Calculated properties

Ga2O3 bulk [C2/m], etch reaction 1/2 Ga2O3(s) + 3 HCl(g) + 2 CO(g) → GaCl3(CO)2(g) + 1.5 H2O(g) by rev-vdW-DF2//r2SCAN+rVV10 (remark: only r2SCAN+rVV10 has a lab check's verdict) -> energy of the overall reaction per atom removed -0.65 eV
Si(110), with one H on each top Si atom, reaction Si-H* + SiMe3(NMe2) → Si-SiMe3* + HNMe2 (ligand exchange on a hydrogen-ended surface), 1.25 nm² cell by RPBE//r2SCAN+rVV10 (remark: not checked against measurements) -> E_ads of the unreacted molecule (negative = bound) 0.24 eV, E_rxn (separated products vs. separated reactants) 0.64 eV, energy change from separated reactants to products still adsorbed on the surface 0.89 eV, energy required to desorb the gaseous product -0.24 eV
alpha-Al2O3 [R-3c], interstitial H, net spin 0 μB at charge +1 and 1 μB at charge 0 by HISS + one-dimensional multiphonon theory with HSE06 coupling (remark: one charge is never the lowest (negative U); one vibration describes it poorly; from an extrapolated curve; other routes probably dominate; such values missed their lab check badly, and real capture can be far faster) -> σn(T = 300 K) for direct multiphonon capture of an electron at a defect of charge +1 4.6e-17 cm²
gas-phase reaction Si(NHtBu)(OMe)3 → Si(NH2)(OMe)3 + Me2C=CH2 by ωB97M(2)//PBE0-D3(BJ) (remark: not checked against measurements) -> ΔH‡ (298 K), one step 301.3 kJ/mol
AlN [P63mc], ordered alloy with Ga on 1 of 2 Al sites, wurtzite structure, neutral AlGaN2 cell of symmetry P3m1, Ga fills whole (0001) planes, in tension along [0001], other stresses relaxed by DFT (r2SCAN) -> interatomic distance of the most elongated Ga-N neighbor pair at 12.5% strain in tension 2.199 Å, interatomic distance of the most elongated Ga-N neighbor pair at 15% strain in tension 2.311 Å, interatomic distance of the most elongated Ga-N neighbor pair at 16.2% strain in tension 2.365 Å, interatomic distance of the most elongated Ga-N neighbor pair at 17.5% strain in tension 2.446 Å
gas-phase reaction WCl2(OH)4 → WCl2(OH)3 + OH by ωB97M(2)//PBE0-D3(BJ) (remark: not checked against measurements) -> bond dissociation enthalpy at 298 K 312.8 kJ/mol
interstitial H in a-InGaZnO4 at a reduced density of 5.53 g/cm³, charge 0, H coordinated by Zn at 1.78 Å and In at 2.15 Å, nearest-neighbour O of H at 2.10 Å by DFT (r2SCAN) (remark: a learned potential made the glass) -> Bader charge of the hydrogen atom -0.17 e
tetragonal intermetallic TaBe12 [I4/mmm], at the r2SCAN equilibrium geometry by HSE06 + Boltzmann transport with a constant relaxation time (remark: the same calculation in r2SCAN missed its lab check on Hall coefficients for a constant mean free path) -> ordinary RH at 295 K (H ∥ a, low-field limit, negative if electron-like) 3.99 ×10⁻¹⁰ m³/C, ordinary Hall coefficient R0 in the low-field limit (T = 295 K, H ∥ c, negative for electrons) 6.67 ×10⁻¹⁰ m³/C, orientation-averaged normal Hall coefficient at 295 K (low field, negative for n-type conduction) 4.88 ×10⁻¹⁰ m³/C
parallel bilayer of MoSi2N4 in AbBcBbA AbBcBbA stacking, registry given bottom first, anions in caps by HSE06-D3(BJ) on r2SCAN+rVV10 geometries (remark: not checked against measurements; sensitive to the layer spacing, which this method didn't relax) -> energy relative to AbBcBbA BcCaCcB stacking 88.14 meV per unit cell
CH3CH2CH2C on the Al-terminated (110) surface of Al3Ti by RPBE//rev-vdW-DF2 (remark: the same calculation in rev-vdW-DF2 missed its lab check) -> ΔEf [CH4(g)/H2(g) reference] 4.23 eV
gaseous SiH3(nBu), name: butylsilane by ωB97X-D3(BJ) -> ZPVE 4.035 eV
amorphous SiO2 surface with an OH density of 4.1 nm⁻², HfI4 adsorbed on a full inhibitor layer of acetic acid (bound by AcOH + OH* → C2H3O2* + H2O; 3.4 per nm²), less one molecule per cell,, 1.45 nm² supercell, gas pressure 10 Pa by transition-state theory on ωB97M-V//r2SCAN+rVV10 (remark: not checked against measurements; one patch of a glass that a learned potential made; the slab has a lower form; with estimated vibrations) -> log10 θ_mol,eq (fractional, non-reactive) at 250 °C 0.0
an extra Sn atom in amorphous SiOₓ with x = 1.5, charge 0, mean over cells' lowest sites by PBEsol on r2SCAN geometries (remark: not checked against measurements; the glass is a bond-switching model; charge or spin leaves the guest in some cells) -> formation energy in the Sn-rich limit (bulk Sn reference) 2.49 eV, solution energy (atomic Sn reference) -1.07 eV
single gas-phase pair of neutral K and La atoms, lowest-energy electronic state found by scalar-relativistic r2SCAN -> energy difference ΔE between the second-lowest and lowest electronic configurations found at a separation of 2 Å 0.14 eV, energy difference ΔE between the second-lowest and lowest electronic configurations found at a separation of 2.2 Å 0.12 eV, energy difference ΔE between the second-lowest and lowest electronic configurations found at a separation of 2.4 Å 0.07 eV, energy difference ΔE between the second-lowest and lowest electronic configurations found at a separation of 2.6 Å 0.07 eV, energy difference ΔE between the second-lowest and lowest electronic configurations found at a separation of 2.8 Å 0.11 eV, energy difference ΔE between the second-lowest and lowest electronic configurations found at a separation of 3 Å 0.17 eV
ligand-dissociation step Rh(cyclo[C(CHCH3)CHCHCHCH])* ⟶ Rh* + cyclo[C(CHCH3)CHCHCHCH]* at the Rh(211) surface by r2SCAN+rVV10//rev-vdW-DF2 (remark: the same calculation in rev-vdW-DF2 missed its lab check; close to its periodic image, so may depend on the cell's size; the slab's lower magnetic state isn't used) -> intrinsic activation energy of the surface step, from the adsorbed reactant 0.48 eV
BHBr2 adsorbed on W(110) by rev-vdW-DF2 (remark: this method missed its lab check on binding energies; some starts fell apart, so it may be short-lived) -> harmonic free energy of adsorption at 10 Pa and 200 °C -1.52 eV, harmonic free energy of adsorption at 10 Pa and 300 °C -1.25 eV, harmonic free energy of adsorption at 10 Pa and 400 °C -0.99 eV